| Crystal | Space group | Functional | Result |
|---|---|---|---|
| KNiFe(PO4)2 | P21/c | HSE06 | maximum magnitude of the atomic-sphere moment μ(Fe) 3.97 μB; maximum magnitude of the atomic-sphere moment μ(Ni) 1.73 μB; maximum magnitude of the atomic-sphere moment μ(O) 0.10 μB |
| Rb$_2$NaCu$_2$Br$_6$ | No. 12 | HSE06 | maximum magnitude of the atomic-sphere moment μ(Cu) 0.29 μB |
| Li$_5$MoO$_5$ | No. 12 | HSE06 | maximum magnitude of the atomic-sphere moment μ(Mo) 0.48 μB |
| Na$_6$Ni$_3$MnSb$_2$O$_{12}$ | No. 3 | HSE06 | maximum magnitude of the atomic-sphere moment μ(Mn) 4.25 μB; maximum magnitude of the atomic-sphere moment μ(Ni) 1.72 μB |